When a Hf-for-Ca substitution (7-fold site) in Ca₅Ir₃O₁₂ in #189 (1 in 10) is calculated with r²SCAN (remark: doubtful: the average over energy may be far from the value at the Fermi level itself, and can even change the other way), the DOS within ~0.4 eV of E_F is 0.459 states/eV per atom. We ran GGA-PBEsol on a Co-for-Ge substitution in stannite Cu₂HgGeS₄ in #121 (1 in 5) and found that its substitution energy E_sub is 0.74 eV.